Compound; Symmetry; Theory; Shear modulus (Hill average) [GPa]; Young's modulus (Hill average) [GPa]; Elastic constant C11 [GPa]; Elastic constant C12 [GPa]; Elastic constant C13 [GPa]; Elastic constant C33 [GPa]
Ge3Pb6C; R3m; PET-OMAD-S (machine-learned potential); 8.66; 24.20; 50.33; 30.95; 33.62; 58.55
LuOH; R-3m; MACE-MPA-0 (machine-learned potential); 65.32; 164.4; 224.0; 98.69; 52.27; 181.6